DFT results

When KScCdF6 (P312, trigonal) is calculated with mBEEF, the CBM effective mass is 0.73 mₑ. We ran DFT-PBEsol on ordered GeS0.25Se0.75 (Pmmm, orthorhombic) and found that its formation energy is -0.25 eV atom⁻¹.